{"formula": "KNi(N2HS2)(CN)2", "sg": "#14", "xc": "r²SCAN+rVV10 shifted to the HSE06 gap", "refractive index at long wavelengths": 1.96, "electronic permittivity": 3.86, "refractive index at 589 nm": 2.16, "birefringence at long wavelengths": 0.545, "birefringence at 589 nm": 0.843, "onset of direct absorption at 1 per μm [eV]": 2.47}
{"formula": "C10H8CaO11Zn", "sg": "P2/c", "xc": "r²SCAN+rVV10", "electrons per atom (filled shells, Zn 3d)": 9.9, "band centre from the valence band top (filled shells, Zn 3d) [eV]": -4.24, "electrons per atom (filled shells, H 1s)": 0.4, "band centre from the valence band top (filled shells, H 1s) [eV]": -6.26, "electrons per atom (filled shells, C 2p)": 2.4, "band centre from the valence band top (filled shells, C 2p) [eV]": -5.11}
{"formula": "C20H18", "sg": "#5", "xc": "r²SCAN+rVV10", "electrons per atom (filled shells, C 2p)": 3.1, "band centre from the valence band top (filled shells, C 2p) [eV]": -5.22, "electrons per atom (filled shells, H 1s)": 0.7, "band centre from the valence band top (filled shells, H 1s) [eV]": -5.76}
{"formula": "RhPd4Pt5", "sg": "#123", "xc": "DFT-r2SCAN", "mean spins with what they induce (Rh) [μB]": 1.07}
{"formula": "LiSrMoF6", "sg": "P312", "xc": "r²SCAN+U", "nearest neighbours (Li–F) [Å]": 2.05, "nearest neighbours (Mo–F) [Å]": 2.06, "nearest neighbours (Sr–F) [Å]": 2.43}
{"formula": "Co2Ga5", "sg": "#194", "xc": "DFT-r2SCAN", "unscreened plasma energy of free electrons [eV]": 2.22, "least unscreened plasma energy over polarisations [eV]": 1.81, "lowest plasmon [eV]": 15.51, "sunlight absorbed by an opaque piece [%]": 48, "daylight through a 10 nm film [%]": 24, "width of hyperbolic range [eV]": 0.00}
{"formula": "MgMnO4", "sg": "#20", "xc": "DFT-HSE06", "computed band gap [eV]": 1.4}
{"formula": "LaWO4Cl", "sg": "#62", "xc": "DFT-r2SCAN", "field gradient Vzz (Cl) [×10²¹ V/m²]": 0.68, "field gradient's asymmetry (Cl)": 0.78, "quadrupole coupling size (Cl) [MHz]": 1.34, "highest NQR line (Cl) [MHz]": 0.735}
{"formula": "Cs2NiCdH6", "sg": "#225", "xc": "DFT-r2SCAN", "electron density of states mass [m_e]": 8.2, "effective density of conduction states at 300 K [per cm³]": 5.9e+20, "distance to the next conduction band [eV]": 0.00, "hole mass [m_e]": 0.40, "hole density of states mass [m_e]": 1.2, "effective density of valence states at 300 K [per cm³]": 3.3e+19}
{"formula": "Ca5Au3", "sg": "#140", "xc": "DFT-r2SCAN", "electrons outside the atoms per formula unit": 0.11}
{"formula": "Ba5Re3O15Br", "sg": "P63cm", "xc": "DFT-r2SCAN", "mean electron mass [m_e]": 32.00}
{"formula": "La3Mo2N6", "sg": "I4/mmm", "xc": "DFT-r2SCAN", "states at the Fermi level per eV per atom of its element (La 5d)": 0.24, "states at the Fermi level per eV per atom of its element (La 4f)": 0.094, "states at the Fermi level per eV per atom of its element (Mo 4d)": 0.99, "states at the Fermi level per eV per atom of its element (N 2p)": 0.18}
{"formula": "YPd2GeSi", "sg": "I4mm", "xc": "DFT-r2SCAN", "unscreened plasma energy of free electrons [eV]": 5.48, "least unscreened plasma energy over polarisations [eV]": 4.63, "lowest plasmon [eV]": 14.80, "plasmonic quality −ε1/ε2 at 633 nm": 0.46, "sunlight absorbed by an opaque piece [%]": 40, "daylight through a 10 nm film [%]": 45}
{"formula": "RbBa2PaS5", "sg": "#71", "xc": "r²SCAN+rVV10", "energy of formation [eV/atom]": -2.1}
{"formula": "MnFe3", "sg": "P63/mmc", "xc": "DFT-r2SCAN", "resistivity times mean free path along worst axis [×10⁻¹⁶ Ω m²]": 19.4, "spin polarisation of current [%]": -7}
{"formula": "Pd12CuBi3", "sg": "#123", "xc": "DFT-r2SCAN", "electrons per atom (filled shells, Bi 6p)": 2.9, "band centre from the Fermi level (filled shells, Bi 6p) [eV]": -4.59}
{"formula": "YRh2B2C", "sg": "#139", "xc": "DFT-r2SCAN", "unscreened plasma energy of free electrons [eV]": 4.70, "least unscreened plasma energy over polarisations [eV]": 4.37, "lowest plasmon [eV]": 14.46, "sunlight absorbed by an opaque piece [%]": 45, "daylight through a 10 nm film [%]": 25, "width of hyperbolic range [eV]": 0.00}
{"formula": "Ga2AlN3", "sg": "Imm2", "xc": "r²SCAN shifted to the HSE06 gap", "refractive index at 589 nm (along a)": 2.20, "refractive index at 589 nm (along b)": 2.21, "refractive index at 589 nm (along c)": 2.21}
{"formula": "Sc4PdSnO", "sg": "#63", "xc": "DFT-r2SCAN", "mean Bader charge (Sc) [e]": 1.51, "mean Bader charge (Pd) [e]": -2.42, "mean Bader charge (Sn) [e]": -2.11, "mean Bader charge (O) [e]": -1.52}
{"formula": "C7H9Cl3GaN", "sg": "#2", "xc": "DFT-HSE06", "computed band gap [eV]": 4.8}
{"formula": "AlTiO3", "sg": "#1", "xc": "r²SCAN+U", "elastic constant (C45) [GPa]": 1.5, "elastic constant (C46) [GPa]": -31.1, "elastic constant (C56) [GPa]": 1.7}
{"formula": "CrPSe4", "sg": "#12", "xc": "DFT-HSE06", "computed least direct gap [eV]": 1.27}
{"formula": "ScZrZn2", "sg": "P4/mmm", "xc": "DFT-r2SCAN", "mean Bader basin volume (Sc) [Å³]": 12.0, "mean Bader basin volume (Zr) [Å³]": 17.4, "mean Bader basin volume (Zn) [Å³]": 22.1}
{"formula": "Zr12TiIn3", "sg": "#123", "xc": "DFT-r2SCAN", "interband ε2 (3 eV)": 14, "interband ε2 (5 eV)": 6.2}